[DFT-PBEsol] o-HfO₂ [Pca2₁], interstitial Mn atom, in the lowest-energy configuration along its migration path (remark: a rival form or path lies close; the supercell may bias an open shell's anisotropy; not checked against measurements): lowest principal value of the force dipole tensor at defect charge q = 0 (positive when it dilates the crystal) = 9.1 eV, median of the three elastic dipole tensor eigenvalues for the defect with charge 0 (positive when the crystal tends to expand) = 11.6 eV, highest principal component of the elastic dipole tensor, P_max (charge state 0, positive for expansion of the host) = 17.6 eV
[DFT (r2SCAN)] 4H-SiC [P63mc], Y on Si's site, in its lowest form at each charge (remark: not checked against measurements): min eig(P_ij), elastic dipole tensor, q = -1, E_F − E_VBM = 0 (positive for expansion) = 19.6 eV, P_2 (principal elastic dipole components ordered P_1 ≤ P_2 ≤ P_3, positive = expansive), q = -1, E_F = E_VBM = 22.0 eV, most positive principal value of the elastic dipole tensor for charge state -1, Fermi level pinned at the VBM (positive for an expansive defect) = 22.0 eV